At the rev-vdW-DF2//r2SCAN+rVV10 level, the reaction [C2H6N]* + MoO2Cl2 → Cl* + [C2H6N]MoO2Cl at a full inhibitor layer of (dimethylamino)trimethylsilane (bound by SiMe3(NMe2) + F* → C2H6N* + SiC3H9F; 2.5 per nm²), less one molecule per cell, on amorphous HfO2 with 6.7 F per nm² (1.19 nm² cell) (remark: not checked against measurements; one patch of a glass that a learned potential made; other bonds change too; the slab has a lower form) shows a reaction energy with the products still adsorbed, referenced to the separated reactants of -2.05 eV and an E(separated products) − E(separated reactants) of -0.87 eV.

At the transition-state theory on optB88-vdW//r2SCAN+rVV10 level, the reaction MoO2Cl2 → MoO2Cl* + Cl* at a full inhibitor layer of octylphosphonic acid (bound by OctPO3H2 → PC8H18O3* + ½ H2; 5.0 per nm²), less one molecule per cell, on bare TiN(100) surface (supercell area 1.78 nm², p_gas = 10 Pa) (remark: not checked against measurements; its electronic state is in doubt; no saddle was found; the product can fall back, so it assumes a further step that takes 1 s; the products lie above the transition state; with estimated vibrations) shows a log10 of the net turnover frequency in s⁻¹ at 250 °C, neglecting competing reactions of -15.5, a log10 of the net turnover frequency in s⁻¹ at 400 °C, neglecting competing reactions of -15.3 and a log10 of the net turnover frequency in s⁻¹ at 550 °C, neglecting competing reactions of -15.0.